DFT results

Ti on Si's site near the interface of SiO2 on the polar faces of 4H-SiC (1.3 Å into the 4H-SiC from interface 2, the C face, (000-1), of 4H-SiC against SiO2, at a site bonded to 4 C) was studied in HISS (remark: one site in one model), where its +1/0 CTL referenced to the 4H-SiC VBM equals 0.32 eV.